Computed values

Q: What does rev-vdW-DF2//r²SCAN+rVV10 give for the reaction Si* + F* + CH3COOH(g) → Si(CH3COO)* + HF(g) at a top Si atom (originally bonded to 3 N and 1 F) on F/NH-terminated β-Si3N4(0001) (6.0 F/nm², 6.0 NH/nm²) (simulation cell with a 1.50 nm² cross-section parallel to the surface) (remark: not checked against measurements)?
A: The reaction energy of the ligand's uptake is 0.51 eV.

Q: What does HSE06 ΔSCF give for an N atom (bonded to 2 Al at 1.84 to 1.94 Å and 2 Ga at 1.90 to 1.91 Å; 4.6 Å from the defect's centre; 1.3 Å into the Al0.25Ga0.75N from the interface at the N face (000-1) of Al0.25Ga0.75N) at an N vacancy (charge +3; 5.8 Å into the Al0.25Ga0.75N from the interface at the N face (000-1) of Al0.25Ga0.75N) in a stack of polar-oriented Al0.25Ga0.75N with Si3N4 overlayers (remark: atoms' shifts narrowly missed their lab check; one small model of the interface)?
A: The core-level N 1s binding-energy shift (relative to the mean line inside the Al0.25Ga0.75N without the defect) is 0.73 eV.

Q: What does harmonic transition-state theory on r²SCAN+rVV10//rev-vdW-DF2 give for the elementary step MoO2(NH2)Br2* → MoO2(HBr)(NH)Br* on β-Mo2N(001) with Mo/N termination (remark: the same calculation in rev-vdW-DF2 missed its lab check on barriers)?
A: The log10 of the backward rate constant in s⁻¹ (300 °C) is 11.9.

Task: estimate the HSE06 on r²SCAN+rVV10 geometries result for Be-doped antipolar orthorhombic Pbca HfO2 with 3.12% Be on the cation sites and 1.56% charge-compensating O vacancies on the O sites (in-plane lattice fixed to the polar phase's (001) plane at 0% biaxial strain, most stable orientation of this phase, one Hf31BeO63 special quasirandom structure) (remark: not checked against measurements).
Answer: highest filled level relative to the polar Pca21 film's (aligned at the anions) -0.03 eV and lowest empty level relative to the polar Pca21 film's (aligned at the anions) -0.16 eV

Q: What does HSE06 (relaxed in HSE06) give for interstitial H in amorphous In-W-Zn oxide (In:W:Zn = 3:1:2) (remark: a learned potential made the glass; not checked against measurements; in r2SCAN it would probably ionise first at some sites)?
A: The standard deviation over sites of the lowest single-hop barrier (charge -1, H moves among the metals) is 0.34 eV.

Q: What does ωB97M-V/SMD//B3LYP-D4 give for GeH3-H Ge-H oxidation by H2O2 with HF, aqueous (one-step oxidation mechanism, with 3 additional explicit waters, etchant as a preformed complex at 1 M) (remark: this method missed its lab check)?
A: The electronic energy of the reactant complex relative to the separated reactants is -12.1 kJ/mol and the electronic energy of the product complex relative to the separated reactants is -392.0 kJ/mol.

Task: estimate the RPBE//rev-vdW-DF2 result for the reaction Ru(acac)2(CO)2* → Ru(acac)2(CO)* + CO* on Ru(10-15) precovered with 8.9 H per nm² (1.69 nm² cell, acac: acetylacetonate) (remark: the reactant is unbound in this method, so this means little).
Answer: activation barrier from the adsorbed reactant 0.03 eV

Task: estimate the r²SCAN-D4/SMD//B3LYP-D4 result for the aqueous cleavage of the Si-P bond of SiF3-PH2 (a cluster model of phosphorus-doped silicon) by F⁻ (3 further explicit waters, etchant at 1 mol/L, associative path) (remark: this method missed its lab check; no saddle was found, so a constrained structure stands in for it; in ωB97M-V/SMD it lies below a neighboring minimum, so is no barrier from that side).
Answer: Gibbs energy of the first transition state relative to the separated reactants (Si-F forms, 25 °C) 31.1 kJ/mol

Task: estimate the DD-RSH-CAM result for the point defect Ti_C in silicon carbodiimide nitride (Si2CN4) [Aea2] (remark: this method missed its lab check on levels).
Answer: zero phonon line (electron capture at charge +1) 4.94 eV, relaxation energy (electron capture at charge +1) 1.26 eV, mean phonon energy (electron capture at charge +1) 74 meV, classical barrier to nonradiative capture (electron capture at charge +1) 2.69 eV, emission peak if radiative (electron capture at charge +1) 3.68 eV and emission width at 300 K (electron capture at charge +1) 0.76 eV

Q: What does DFT-r2SCAN give for gallium interstitial in amorphous Ga2O3 (charge q = +3, average of all cells) (remark: a learned potential made the glass)?
A: The Bader charge of Ga (at the start of migration) is 1.96 e, the net spin moment (at the start of migration) is 0.0 μB, the distance from Ga to its nearest atom (at the start of migration) is 1.84 Å and the strain energy of the glass (at the start of migration) is 5.05 eV.

Q: What does RPBE//rev-vdW-DF2 give for SiH2I2 adsorbed on Ni-terminated δ-Ni2Si(100) (axes b < a < c) precovered with 5.7 I per nm² (1.05 nm² cell) (remark: the same calculation in rev-vdW-DF2 missed its lab check on clean surfaces; an adsorbed state may be short-lived; an adsorbate has partly split; it may split as it lands)?
A: The change in adsorption energy from the clean surface (positive if weaker) is 2.21 eV.

Q: What does DFT-r2SCAN give for interstitial Cl in amorphous In-Zn oxide (In:Zn = 1:3) (mean over sites) (remark: a learned potential made the glass; not checked against measurements; a lower hop is often missed; one hop doesn't show how mobile it is)?
A: The lowest single-hop barrier (charge -1, Cl moves to another place) is 1.29 eV.

Q: What does r²SCAN+rVV10 give for the reaction Hf-O + HCl → Hf-Cl + H-O of one molecule with one Hf-O bond in amorphous phase of HfAl2O5 (at one 2.11 Å bond picked as typical, with the attacked Hf bonded to 7 O, and the leaving O to 2 Al and 1 Hf at angles of 100° and 101° to the bond, before the molecule comes) (remark: a learned potential made the glass)?
A: The Bader charge of the attacked Hf is 2.63 e and the Bader charge of the leaving O is -1.53 e.

Task: estimate the DFT-PBEsol result for an unsupported (111) film with a thickness of 1.8 nm, made of nickel (Ni) [Fm-3m] (conduction along [1-21] at 300 K, 9 atomic planes thick) (remark: not checked against measurements).
Answer: ballistic conductance per width 35.7 G₀/nm, ballistic conductance per cross-sectional area 1.54 ×10¹⁵ S/m², ratio to the bulk's ballistic conductance per area 0.810, ratio to the bulk's conductivity (at the same constant relaxation time) 0.812 and share of the ballistic conductance in the majority spin channel 32 %

Q: What does HSE06 ΔSCF on r²SCAN geometries give for a Ga atom (neighbours O at 1.89, 1.91, 1.92, 1.99 and 2.10 Å; nearest metal Zn at 2.73 Å; 3.94 Å from the defect) at an O vacancy (charge +2; the missing O was bonded to 2 Ga and 1 Zn; nearest metals Ga at 1.9 Å, Ga at 2.0 Å, Zn at 2.0 Å, Zn at 3.2 Å and Ga at 3.3 Å) in amorphous gallium zinc oxide with an atomic Ga:Zn ratio of 2:1 (remark: not checked against measurements; a learned potential made the glass; includes a lasting rearrangement of the glass; without the cell's charged background, about 0.2 eV higher per unit of positive charge)?
A: The core-level Ga 2p binding-energy shift (relative to its element's mean in the defect-free film) is 0.19 eV.

Task: estimate the r²SCAN on HSE06 geometries result for the Al_Zr-W_Hf complex in ordered Hf0.5Zr0.5O2 [Pc] (polar orthorhombic phase, Hf and Zr in alternate (001) planes, charge -1, spin 1, about C1 symmetry, nucleus: Zr with 7 O at 2.04 to 2.28 Å, 3.46 Å from the atom with the most spin) (remark: hardly checked against measurements for such a metal; the isotropic part is numerically unsure by about 3 MHz; the isotropic part lacks core polarization; in a test radical the isotropic part was over 25% off the all-electron value).
Answer: isotropic ⁹¹Zr hyperfine coupling a -6.20 MHz